monoclinic HfO2, technetium replacing hafnium, net spin moment: 2 μB for charge +1, 3 μB for charge 0 | DFT (r2SCAN) (remark: the host also self-traps holes; such barriers missed their lab check, and real ones can be far lower) | Marcus capture barrier (hole capture at charge 0): 0.00 eV